The recoil ejection of HfF5 from the surface of amorphous HfO2 slab, bare before O was replaced by 2 F at 7.5 per nm² (HfF5 incl. shared ligands, outward surface-normal recoil of 16.5 eV (one trajectory), 2 Hf-F, 4 F-Hf surface bonds, Hf 1.82 Å below the top atom, 1.19 nm² cell, 0 K) was studied in r²SCAN molecular dynamics (remark: may be off, as the trajectory didn't conserve energy well; a learned potential made the glass), where its maximum retarding force on the recoiling HfF5 fragment equals 6.36 eV/Å, its HfF5 height relative to its initial position at maximum force equals 0.61 Å, its ejection angle from the surface normal as the HfF5 clears the surface equals 14 deg, its in-plane COM kinetic energy of the outgoing HfF5 as it escapes the surface equals 0.26 eV, its rovibrational kinetic energy of HfF5 as it clears the surface equals 2.36 eV and its slab kinetic energy as HfF5 clears the surface equals 1.22 eV.